DFT results

Calculations on Al7P2As4Sb (space group #160) with PET-OMAD-S (machine-learned potential) yield a GH of 34.39 GPa, a Young's modulus E in the Hill approximation of 88.29 GPa, an elastic modulus C11 of 118.3 GPa, an elastic modulus C12 of 46.35 GPa, an elastic modulus C13 of 37.37 GPa and an elastic modulus C33 of 133.3 GPa.

Calculations on LaPd2Ga (space group #194) with MACE-MPA-0 (machine-learned potential) yield a GH of 30.44 GPa, a Young's modulus E in the Hill approximation of 80.15 GPa, an elastic modulus C11 of 125.1 GPa, an elastic modulus C12 of 63.59 GPa, an elastic modulus C13 of 46.25 GPa and an elastic modulus C33 of 100.5 GPa.

Calculations on V2Ir3Sn (space group #123) with HSE (remark: doubtful: the cell is unstable against strain in DFT) yield a GH of 38.39 GPa, a Young's modulus E in the Hill approximation of 109.8 GPa, an elastic modulus C11 of 438.4 GPa, an elastic modulus C12 of 182.3 GPa, an elastic modulus C13 of 180.8 GPa and an elastic modulus C33 of 404.8 GPa.

With PET-OMAD-S (machine-learned potential), we obtain for K3LaY2Te6 (space group #12) a GH of 15.03 GPa, a Young's modulus E in the Hill approximation of 38.15 GPa, a maximum phonon frequency at Γ (simulation cell) of 163.9 1/cm, a mixing energy relative to KLaTe2 and KYTe2 in the R-3m structure of 1.333 meV atom⁻¹, a VRH Poisson's ratio of 0.270 and a longitudinal wave velocity of the polycrystalline aggregate of 3.186 km s⁻¹.